Computed values

[r2SCAN meta-GGA] monoclinic Sc3Pt2Ga4 in C2/m, no. 12: nearest neighbours (Pt–Ga) = 2.54 Å, nearest neighbours (Sc–Ga) = 2.78 Å
[r2SCAN meta-GGA] tetragonal YNi2GeSi in I4mm, no. 107: nearest neighbours (Ni–Si) = 2.27 Å, nearest neighbours (Ni–Ge) = 2.35 Å, nearest neighbours (Y–Ge) = 3.07 Å
[r2SCAN meta-GGA] RuRhAl2 in P4/mmm: nearest neighbours (Rh–Al) = 2.58 Å, nearest neighbours (Ru–Al) = 2.58 Å
[r2SCAN meta-GGA] tetragonal VCu5Zn4 in P4/mmm, no. 123: nearest neighbours (Cu–Zn) = 2.52 Å, nearest neighbours (V–Cu) = 2.63 Å
[r2SCAN+rVV10] monoclinic SrGa2UCl8 in P2/m, no. 10: nearest neighbours (U–Cl) = 2.55 Å, nearest neighbours (Ga–Cl) = 2.71 Å, nearest neighbours (Sr–Cl) = 2.87 Å
[r2SCAN+rVV10] monoclinic K5SnBi3 in P2_1/c, no. 14: nearest neighbours (Sn–Bi) = 2.92 Å, nearest neighbours (K–Bi) = 3.51 Å
[r2SCAN meta-GGA] tetragonal Ti2Pd9Sn in P4/mmm, no. 123: nearest neighbours (Ti–Pd) = 2.72 Å, nearest neighbours (Pd–Pd) = 2.73 Å, nearest neighbours (Pd–Sn) = 2.78 Å
[r2SCAN+rVV10] monoclinic LiEuGdSe3 in C2/m, no. 12: nearest neighbours (Li–Se) = 2.57 Å, nearest neighbours (Gd–Se) = 2.84 Å, nearest neighbours (Eu–Se) = 3.06 Å
[r2SCAN+U] trigonal NiRh2O6 in P-31m, no. 162: nearest neighbours (Rh–O) = 1.95 Å, nearest neighbours (Ni–O) = 2.05 Å
[r2SCAN+rVV10] orthorhombic AgBiNiTe3 in Pnma, no. 62: nearest neighbours (Ni–Te) = 2.50 Å, nearest neighbours (Ag–Te) = 2.82 Å, nearest neighbours (Bi–Ni) = 2.92 Å
[r2SCAN+rVV10] triclinic Li2CaIrCl8 in P-1, no. 2: nearest neighbours (Ir–Cl) = 2.31 Å, nearest neighbours (Li–Cl) = 2.32 Å, nearest neighbours (Ca–Cl) = 2.67 Å
[r2SCAN+U] trigonal Sr3MnSn2O9 in P-3m1, no. 164: nearest neighbours (Mn–O) = 1.91 Å, nearest neighbours (Sn–O) = 2.01 Å, nearest neighbours (Sr–O) = 2.77 Å